Relaxed structures from a DFT study of F on N's site at the threading edge (a-type) dislocation in GaN (P63mc)

They can include metastable forms and reference structures, such as a clean host or a free molecule. Learned potentials proposed many of the starting structures, and made any amorphous part.

The defect in the dipole's cell (FGa340N339), relaxed in r2SCAN:
680
Lattice="27.1054 0 -0.0001 1.511 27.6512 -0.0001 0 0 10.3674" pbc="T T T"
Ga 7.867 4.751 -0.001
Ga 17.975 9.807 0.001
Ga 21.074 9.774 0.001
Ga 14.912 9.942 0.002
Ga 24.164 9.851 0.001
Ga 27.193 10.044 0.001
Ga 11.896 10.126 0.003
Ga 19.52 12.544 0.003
Ga 22.579 12.566 0.002
Ga 16.499 12.692 0.002
Ga 25.587 12.764 0.001
Ga 13.504 12.89 0.004
Ga 1.441 13.055 0.001
Ga 10.528 13.114 0.005
Ga 4.448 13.259 0.003
Ga 7.513 13.276 0.005
Ga 21.039 15.257 0
Ga 18.056 15.421 0.001
Ga 24.018 15.466 0
Ga 15.084 15.66 0.004
Ga 26.976 15.766 0.002
Ga 12.086 15.85 0.01
Ga 2.889 15.969 0.006
Ga 5.964 16.043 0.01
Ga 9.047 15.997 0.013
Ga 16.74 18.416 0.007
Ga 25.324 18.478 0.005
Ga 13.711 18.601 0.01
Ga 1.263 18.682 0.006
Ga 10.628 18.717 0.025
Ga 4.367 18.791 0.01
Ga 7.504 18.787 0.024
Ga 18.861 21.115 0.003
Ga 23.206 21.135 0
Ga 15.595 21.289 0.003
Ga 26.489 21.334 0
Ga 2.636 21.491 0.004
Ga 12.374 21.46 0.018
Ga 5.86 21.572 0.02
Ga 21.036 23.702 0.005
Ga 17.541 23.9 0.005
Ga 24.539 23.917 0.004
Ga 14.167 24.085 0.004
Ga 27.934 24.104 0.001
Ga 10.839 24.244 0.013
Ga 4.175 24.253 0.004
Ga 7.477 24.304 0.014
Ga 15.953 26.667 0.001
Ga 26.133 26.669 0
Ga 2.43 26.849 0
Ga 12.567 26.848 0.001
Ga 5.821 27.005 0
Ga 9.176 27.002 0
N 17.977 9.818 1.946
N 21.077 9.782 1.945
N 24.169 9.861 1.944
N 14.906 9.956 1.948
N 11.878 10.145 1.947
N 27.21 10.056 1.943
N 3.034 10.376 1.925
N 8.942 10.417 1.927
N 5.988 10.649 1.903
N 19.526 12.562 1.937
N 22.573 12.583 1.936
N 16.503 12.705 1.943
N 25.581 12.776 1.94
N 13.509 12.914 1.948
N 1.435 13.067 1.939
N 10.532 13.133 1.944
N 4.437 13.291 1.933
N 7.526 13.311 1.935
N 21.037 15.294 1.92
N 18.047 15.429 1.934
N 24.022 15.472 1.932
N 15.083 15.683 1.947
N 26.973 15.782 1.942
N 2.885 15.988 1.944
N 5.969 16.065 1.948
N 19.573 18.108 1.911
N 22.488 18.125 1.91
N 16.694 18.439 1.943
N 25.364 18.496 1.94
N 1.283 18.694 1.946
N 18.592 21.155 1.93
N 23.465 21.174 1.929
N 26.575 21.341 1.949
N 19.523 1.536 1.961
N 16.196 1.592 1.962
N 22.856 1.579 1.962
N 12.823 1.749 1.962
N 26.245 1.73 1.961
N 2.554 1.913 1.964
N 9.424 1.927 1.965
N 5.993 2.09 1.971
N 17.883 4.283 1.957
N 21.164 4.269 1.957
N 24.47 4.34 1.958
N 14.59 4.375 1.959
N 0.725 4.498 1.961
N 11.246 4.537 1.962
N 4.163 4.709 1.97
N 7.82 4.728 1.971
N 19.524 7.013 1.952
N 22.732 7.034 1.952
N 16.324 7.077 1.953
N 25.953 7.148 1.953
N 13.122 7.215 1.955
N 2.09 7.363 1.951
N 9.893 7.414 1.953
N 5.211 7.797 1.952
N 6.779 7.807 1.953
N 12.088 15.875 1.951
N 9.057 16.027 1.95
N 13.686 18.619 1.951
N 10.624 18.745 1.959
N 4.381 18.799 1.952
N 7.508 18.81 1.959
N 15.498 21.299 1.952
N 12.328 21.449 1.961
N 2.671 21.483 1.955
N 9.114 21.536 1.96
N 5.886 21.553 1.962
N 21.034 23.639 1.98
N 17.519 23.886 1.969
N 24.555 23.901 1.967
N 14.145 24.063 1.963
N 27.949 24.081 1.961
N 4.19 24.224 1.963
N 10.818 24.216 1.965
N 7.496 24.274 1.965
N 19.354 26.464 1.968
N 22.715 26.464 1.968
N 15.947 26.64 1.964
N 26.137 26.639 1.963
N 2.436 26.816 1.962
N 12.56 26.817 1.964
N 5.825 26.97 1.966
N 9.18 26.969 1.966
Ga 19.918 19.934 2.496
Ga 22.143 19.951 2.493
Ga 17.854 0.677 2.589
Ga 21.192 0.676 2.589
Ga 14.478 0.832 2.59
Ga 24.581 0.827 2.59
Ga 0.881 1.006 2.591
Ga 11.09 1.012 2.591
Ga 4.302 1.181 2.588
Ga 7.68 1.183 2.589
Ga 16.22 3.441 2.59
Ga 19.521 3.383 2.59
Ga 22.829 3.426 2.589
Ga 12.885 3.592 2.59
Ga 26.181 3.568 2.59
Ga 2.477 3.755 2.594
Ga 9.501 3.772 2.594
Ga 5.993 3.971 2.595
Ga 17.91 6.124 2.591
Ga 21.135 6.109 2.591
Ga 14.688 6.218 2.591
Ga 24.372 6.178 2.59
Ga 0.526 6.333 2.589
Ga 11.451 6.377 2.59
Ga 3.815 6.53 2.591
Ga 8.176 6.551 2.593
Ga 19.52 8.849 2.594
Ga 16.403 8.916 2.595
Ga 22.649 8.87 2.594
Ga 25.755 8.981 2.595
Ga 13.325 9.055 2.596
Ga 1.698 9.185 2.596
Ga 10.292 9.242 2.598
Ga 4.609 9.55 2.591
Ga 7.377 9.565 2.591
Ga 17.981 11.647 2.595
Ga 21.058 11.608 2.593
Ga 24.13 11.69 2.594
Ga 14.948 11.795 2.596
Ga 27.149 11.894 2.593
Ga 11.948 11.991 2.596
Ga 3.004 12.193 2.594
Ga 8.972 12.233 2.596
Ga 5.986 12.4 2.595
Ga 19.514 14.376 2.592
Ga 22.574 14.398 2.591
Ga 16.503 14.535 2.594
Ga 25.58 14.605 2.591
Ga 13.53 14.757 2.595
Ga 1.433 14.895 2.594
Ga 10.531 14.958 2.599
Ga 4.44 15.09 2.598
Ga 7.504 15.11 2.601
Ga 21.037 17.09 2.576
Ga 18.061 17.246 2.589
Ga 24.013 17.288 2.587
Ga 15.138 17.526 2.595
Ga 26.933 17.616 2.594
Ga 12.127 17.706 2.601
Ga 2.852 17.808 2.597
Ga 9.052 17.842 2.605
Ga 5.94 17.879 2.602
Ga 16.994 20.261 2.589
Ga 25.077 20.312 2.588
Ga 13.878 20.448 2.592
Ga 28.211 20.517 2.589
Ga 4.288 20.625 2.596
Ga 7.481 20.641 2.563
Ga 10.716 20.576 2.561
Ga 19.168 22.916 2.592
Ga 22.904 22.933 2.591
Ga 15.776 23.124 2.587
Ga 26.309 23.158 2.586
Ga 2.549 23.316 2.59
Ga 12.45 23.289 2.593
Ga 5.848 23.395 2.595
Ga 9.145 23.404 2.556
Ga 21.034 25.548 2.587
Ga 17.607 25.723 2.59
Ga 24.469 25.734 2.59
Ga 14.216 25.904 2.59
Ga 27.877 25.916 2.59
Ga 4.157 26.071 2.59
Ga 7.5 26.131 2.591
Ga 10.842 26.071 2.591
N 22.827 3.446 4.55
N 17.913 6.13 4.544
N 21.128 6.117 4.544
N 14.712 6.22 4.543
N 24.347 6.185 4.542
N 0.445 6.327 4.539
N 11.536 6.366 4.541
N 3.559 6.493 4.52
N 8.438 6.512 4.522
N 19.516 8.845 4.538
N 16.404 8.908 4.538
N 22.643 8.865 4.537
N 13.342 9.043 4.538
N 25.74 8.971 4.535
N 1.66 9.168 4.531
N 10.334 9.223 4.534
N 4.538 9.539 4.502
N 7.452 9.555 4.504
N 17.969 11.632 4.534
N 21.056 11.596 4.532
N 24.139 11.675 4.532
N 14.94 11.782 4.537
N 27.156 11.881 4.533
N 11.943 11.976 4.539
N 3.002 12.191 4.525
N 8.979 12.232 4.528
N 5.988 12.369 4.515
N 19.5 14.349 4.523
N 22.588 14.37 4.522
N 16.495 14.525 4.532
N 25.59 14.596 4.53
N 13.52 14.742 4.54
N 1.443 14.887 4.533
N 10.523 14.954 4.54
N 4.45 15.079 4.532
N 7.5 15.1 4.535
N 21.039 17.013 4.493
N 18.085 17.243 4.518
N 23.991 17.286 4.516
N 15.15 17.514 4.541
N 26.92 17.607 4.536
N 12.123 17.703 4.548
N 2.853 17.802 4.541
N 5.945 17.881 4.547
N 20.248 19.855 4.545
N 21.816 19.866 4.543
N 17.139 20.247 4.546
N 24.932 20.301 4.544
N 28.172 20.516 4.547
N 7.49 20.645 4.546
N 10.716 20.579 4.546
N 9.145 23.399 4.547
N 17.849 0.7 4.556
N 21.196 0.701 4.556
N 14.477 0.853 4.554
N 24.581 0.854 4.553
N 0.881 1.032 4.555
N 11.09 1.032 4.555
N 4.308 1.209 4.559
N 7.676 1.207 4.56
N 19.52 3.4 4.55
N 16.221 3.458 4.55
N 12.893 3.606 4.551
N 26.173 3.588 4.55
N 2.464 3.769 4.557
N 9.516 3.782 4.558
N 5.994 4.03 4.571
N 9.049 17.843 4.551
N 13.911 20.446 4.553
N 4.287 20.629 4.552
N 19.213 22.938 4.564
N 22.86 22.957 4.563
N 15.79 23.128 4.557
N 26.293 23.168 4.554
N 2.548 23.328 4.553
N 12.445 23.292 4.559
N 5.857 23.4 4.558
N 21.034 25.58 4.564
N 17.61 25.741 4.558
N 24.465 25.756 4.557
N 14.215 25.919 4.555
N 27.877 25.939 4.554
N 4.163 26.091 4.555
N 7.502 26.137 4.557
N 10.836 26.08 4.558
Ga 9.12 21.544 4.927
Ga 4.883 7.712 5.086
Ga 7.109 7.726 5.087
Ga 16.194 1.616 5.18
Ga 19.522 1.557 5.18
Ga 22.857 1.606 5.18
Ga 12.827 1.773 5.18
Ga 26.241 1.758 5.181
Ga 2.548 1.94 5.18
Ga 9.43 1.95 5.181
Ga 5.992 2.128 5.178
Ga 17.884 4.295 5.18
Ga 21.162 4.283 5.18
Ga 14.596 4.387 5.178
Ga 24.462 4.356 5.178
Ga 0.705 4.511 5.176
Ga 11.266 4.545 5.176
Ga 4.117 4.734 5.182
Ga 7.867 4.751 5.183
Ga 19.523 7.015 5.181
Ga 22.719 7.037 5.18
Ga 16.336 7.076 5.181
Ga 25.908 7.147 5.178
Ga 13.168 7.209 5.179
Ga 1.943 7.351 5.179
Ga 10.043 7.398 5.18
Ga 17.975 9.807 5.185
Ga 21.074 9.774 5.185
Ga 14.912 9.942 5.185
Ga 24.164 9.851 5.185
Ga 27.193 10.044 5.184
Ga 11.896 10.127 5.186
Ga 3.01 10.372 5.18
Ga 8.968 10.41 5.182
Ga 5.989 10.57 5.17
Ga 19.52 12.544 5.186
Ga 22.579 12.566 5.186
Ga 16.499 12.692 5.186
Ga 25.587 12.764 5.184
Ga 13.504 12.891 5.186
Ga 1.441 13.054 5.184
Ga 10.528 13.115 5.188
Ga 4.448 13.259 5.186
Ga 7.513 13.277 5.188
Ga 21.039 15.257 5.184
Ga 18.056 15.421 5.185
Ga 24.018 15.466 5.184
Ga 15.084 15.66 5.187
Ga 26.976 15.766 5.185
Ga 12.086 15.851 5.188
Ga 2.889 15.969 5.189
Ga 5.964 16.044 5.188
Ga 9.047 16 5.194
Ga 19.65 18.094 5.181
Ga 22.416 18.111 5.181
Ga 16.74 18.416 5.189
Ga 25.323 18.478 5.189
Ga 13.712 18.601 5.191
Ga 1.262 18.682 5.189
Ga 10.629 18.73 5.183
Ga 4.367 18.791 5.191
Ga 7.502 18.8 5.183
Ga 18.861 21.114 5.185
Ga 23.206 21.135 5.183
Ga 15.594 21.29 5.18
Ga 26.49 21.334 5.182
Ga 2.637 21.491 5.182
Ga 12.363 21.454 5.174
Ga 5.87 21.566 5.176
Ga 21.036 23.702 5.188
Ga 17.539 23.9 5.187
Ga 24.54 23.917 5.187
Ga 14.162 24.084 5.185
Ga 27.936 24.104 5.184
Ga 10.826 24.24 5.174
Ga 4.179 24.252 5.185
Ga 7.49 24.299 5.174
Ga 19.352 26.497 5.181
Ga 22.719 26.498 5.181
Ga 15.952 26.667 5.183
Ga 26.133 26.669 5.183
Ga 2.431 26.848 5.182
Ga 12.566 26.847 5.179
Ga 5.823 27.004 5.178
Ga 9.176 27.003 5.18
N 19.523 1.536 7.145
N 16.197 1.592 7.146
N 22.856 1.579 7.146
N 26.245 1.73 7.145
N 12.825 1.751 7.145
N 2.552 1.914 7.148
N 9.425 1.926 7.149
N 17.884 4.283 7.141
N 21.164 4.269 7.141
N 24.469 4.34 7.142
N 14.59 4.376 7.143
N 0.725 4.499 7.144
N 11.246 4.537 7.146
N 19.524 7.013 7.136
N 22.732 7.035 7.136
N 16.324 7.077 7.137
N 25.953 7.148 7.137
N 13.122 7.215 7.139
N 2.09 7.363 7.135
N 9.893 7.414 7.137
N 5.21 7.796 7.135
N 6.779 7.806 7.136
N 17.977 9.818 7.13
N 21.077 9.782 7.128
N 24.169 9.861 7.128
N 14.906 9.955 7.132
N 11.877 10.145 7.131
N 27.21 10.056 7.127
N 3.034 10.375 7.109
N 8.942 10.416 7.111
N 5.988 10.648 7.086
N 19.526 12.562 7.121
N 22.573 12.583 7.12
N 16.503 12.706 7.127
N 25.581 12.776 7.123
N 13.509 12.912 7.131
N 1.435 13.067 7.122
N 10.531 13.132 7.127
N 4.437 13.289 7.116
N 7.527 13.31 7.119
N 21.037 15.294 7.104
N 18.047 15.429 7.117
N 24.022 15.472 7.115
N 15.082 15.683 7.131
N 26.973 15.782 7.126
N 12.087 15.866 7.13
N 2.886 15.988 7.127
N 9.057 16.03 7.134
N 5.969 16.056 7.127
N 19.573 18.109 7.094
N 22.488 18.125 7.093
N 16.693 18.44 7.127
N 25.364 18.497 7.124
N 13.684 18.62 7.136
N 1.283 18.694 7.13
N 10.622 18.744 7.134
N 4.382 18.8 7.137
N 7.51 18.811 7.135
N 18.595 21.155 7.113
N 23.464 21.175 7.112
N 15.508 21.303 7.132
N 26.573 21.342 7.132
N 2.661 21.487 7.135
F 9.108 21.495 7.13
N 12.334 21.452 7.134
N 5.879 21.557 7.136
N 14.142 24.062 7.147
N 27.948 24.083 7.144
N 4.192 24.223 7.146
N 10.815 24.21 7.142
N 7.498 24.27 7.142
N 15.947 26.639 7.148
N 26.136 26.639 7.147
N 2.435 26.816 7.146
N 12.567 26.82 7.144
N 5.818 26.974 7.146
N 5.992 2.089 7.155
N 4.163 4.709 7.153
N 7.82 4.728 7.154
N 21.034 23.64 7.164
N 17.52 23.887 7.152
N 24.555 23.901 7.151
N 19.355 26.465 7.152
N 22.715 26.464 7.151
N 9.179 26.967 7.15
Ga 19.92 19.935 7.679
Ga 22.144 19.95 7.677
Ga 17.854 0.677 7.773
Ga 21.192 0.676 7.773
Ga 14.479 0.832 7.774
Ga 24.581 0.828 7.774
Ga 0.88 1.006 7.775
Ga 11.094 1.017 7.775
Ga 4.299 1.186 7.773
Ga 7.68 1.186 7.773
Ga 16.221 3.441 7.773
Ga 19.522 3.384 7.773
Ga 22.829 3.426 7.773
Ga 12.886 3.593 7.774
Ga 26.181 3.568 7.774
Ga 2.476 3.756 7.778
Ga 9.501 3.772 7.778
Ga 5.993 3.972 7.779
Ga 17.91 6.124 7.775
Ga 21.135 6.109 7.774
Ga 14.688 6.218 7.774
Ga 24.372 6.179 7.774
Ga 0.525 6.333 7.773
Ga 11.451 6.377 7.774
Ga 3.815 6.53 7.775
Ga 8.176 6.551 7.776
Ga 19.52 8.849 7.778
Ga 16.403 8.916 7.779
Ga 22.649 8.87 7.777
Ga 25.755 8.981 7.779
Ga 13.325 9.055 7.78
Ga 1.698 9.185 7.78
Ga 10.292 9.242 7.782
Ga 4.609 9.55 7.774
Ga 7.377 9.565 7.775
Ga 17.981 11.648 7.779
Ga 21.058 11.608 7.777
Ga 24.13 11.69 7.778
Ga 14.948 11.794 7.78
Ga 27.149 11.894 7.777
Ga 11.947 11.99 7.78
Ga 3.004 12.192 7.778
Ga 8.972 12.231 7.78
Ga 5.986 12.399 7.779
Ga 19.514 14.376 7.775
Ga 22.574 14.398 7.775
Ga 16.503 14.535 7.778
Ga 25.58 14.605 7.775
Ga 13.532 14.752 7.78
Ga 1.433 14.894 7.778
Ga 10.53 14.955 7.784
Ga 4.438 15.086 7.783
Ga 7.506 15.106 7.786
Ga 21.037 17.09 7.76
Ga 18.061 17.246 7.772
Ga 24.013 17.287 7.771
Ga 15.141 17.525 7.78
Ga 26.932 17.616 7.778
Ga 12.138 17.681 7.783
Ga 2.85 17.806 7.782
Ga 9.052 17.837 7.797
Ga 5.928 17.856 7.784
Ga 17.001 20.262 7.774
Ga 25.076 20.312 7.772
Ga 13.908 20.447 7.775
Ga 28.204 20.517 7.774
Ga 4.258 20.624 7.779
Ga 19.169 22.917 7.776
Ga 22.904 22.933 7.775
Ga 15.78 23.126 7.771
Ga 26.308 23.159 7.769
Ga 2.546 23.318 7.774
Ga 12.455 23.291 7.785
Ga 5.843 23.398 7.787
Ga 9.146 23.595 7.844
Ga 21.035 25.548 7.771
Ga 17.609 25.724 7.774
Ga 24.469 25.734 7.773
Ga 14.22 25.904 7.775
Ga 27.876 25.917 7.774
Ga 4.153 26.072 7.775
Ga 10.858 26.094 7.774
Ga 7.485 26.154 7.774
Ga 7.306 20.546 7.856
Ga 10.89 20.47 7.854
N 17.85 0.7 9.74
N 21.196 0.701 9.74
N 14.477 0.854 9.737
N 24.581 0.854 9.737
N 0.88 1.032 9.738
N 11.091 1.032 9.739
N 4.307 1.209 9.743
N 7.676 1.207 9.743
N 19.52 3.4 9.734
N 22.827 3.446 9.734
N 16.221 3.458 9.734
N 12.893 3.606 9.735
N 26.173 3.588 9.734
N 2.463 3.769 9.741
N 9.516 3.782 9.742
N 17.913 6.13 9.728
N 21.128 6.117 9.727
N 14.712 6.22 9.727
N 24.347 6.185 9.726
N 0.445 6.327 9.723
N 11.536 6.366 9.724
N 3.559 6.493 9.704
N 8.438 6.512 9.705
N 19.517 8.845 9.722
N 16.404 8.908 9.722
N 22.643 8.865 9.72
N 13.342 9.042 9.722
N 25.74 8.971 9.719
N 1.66 9.168 9.715
N 10.334 9.223 9.718
N 4.538 9.539 9.686
N 7.452 9.555 9.687
N 17.969 11.632 9.717
N 21.056 11.596 9.716
N 24.139 11.675 9.715
N 14.94 11.782 9.721
N 27.157 11.882 9.717
N 11.944 11.976 9.723
N 3.002 12.191 9.709
N 8.979 12.232 9.712
N 5.988 12.369 9.699
N 19.5 14.349 9.706
N 22.588 14.37 9.705
N 16.495 14.525 9.716
N 25.59 14.596 9.713
N 13.519 14.742 9.724
N 1.443 14.887 9.717
N 10.524 14.953 9.724
N 4.45 15.079 9.716
N 7.498 15.099 9.719
N 21.039 17.013 9.676
N 18.084 17.243 9.701
N 23.991 17.286 9.7
N 15.15 17.514 9.724
N 26.92 17.607 9.72
N 12.122 17.701 9.727
N 2.854 17.802 9.724
N 9.049 17.84 9.734
N 5.947 17.88 9.725
N 20.248 19.855 9.729
N 21.816 19.866 9.728
N 17.14 20.247 9.73
N 24.932 20.301 9.728
N 13.912 20.447 9.733
N 28.172 20.516 9.731
N 4.287 20.63 9.732
N 7.496 20.649 9.748
N 10.71 20.581 9.749
N 19.213 22.938 9.748
N 22.86 22.956 9.746
N 15.792 23.127 9.74
N 26.292 23.168 9.738
N 2.547 23.328 9.737
N 12.449 23.292 9.741
N 5.852 23.401 9.74
N 9.144 23.39 9.748
N 21.035 25.58 9.748
N 17.61 25.741 9.741
N 24.465 25.756 9.74
N 14.215 25.92 9.739
N 27.876 25.939 9.738
N 4.162 26.093 9.74
N 7.5 26.137 9.736
N 10.838 26.079 9.737
N 5.994 4.03 9.754
Ga 4.883 7.712 10.27
Ga 7.109 7.726 10.271
Ga 16.195 1.617 10.364
Ga 19.523 1.557 10.364
Ga 22.857 1.606 10.364
Ga 12.827 1.774 10.365
Ga 26.241 1.758 10.365
Ga 2.547 1.94 10.365
Ga 9.43 1.95 10.365
Ga 5.992 2.128 10.362
Ga 17.884 4.295 10.363
Ga 21.162 4.283 10.363
Ga 14.596 4.387 10.362
Ga 24.462 4.356 10.362
Ga 0.705 4.511 10.36
Ga 11.266 4.545 10.36
Ga 4.117 4.734 10.366
Ga 19.523 7.015 10.365
Ga 22.719 7.037 10.364
Ga 16.336 7.076 10.364
Ga 25.908 7.147 10.362
Ga 13.168 7.209 10.362
Ga 1.943 7.351 10.363
Ga 10.043 7.398 10.364
Ga 3.01 10.372 10.364
Ga 8.968 10.41 10.366
Ga 5.988 10.569 10.354
Ga 19.65 18.094 10.365
Ga 22.416 18.111 10.365
Ga 9.119 21.545 10.365
Ga 19.352 26.497 10.365
Ga 22.719 26.498 10.365
